With r²SCAN, we obtain for Zn2SiO5 (Imm2) a volume of 13.6 Å³ per atom.

Calculations on trigonal La2O2Se (0001) with a trigonal La2O2S (0001) overlayer, fit 3 with r2SCAN+rVV10 with HSE06 band edges yield a valence offset (film less substrate) of -0.803 eV and a conduction offset (film less substrate) of 0.0190 eV.